{"formula": "Sn2CaLi2Te4", "sg": "R-3m", "xc": "HSE06 hybrid DFT", "calculated band-gap energy [eV]": 1.58}
{"formula": "tin monotelluride", "sg": "I4/m", "xc": "HSE06 hybrid DFT", "calculated band-gap energy [eV]": 0.85, "observed": "SnTe (NaCl type, Fm-3m): band gap 0.18 eV (300 K)"}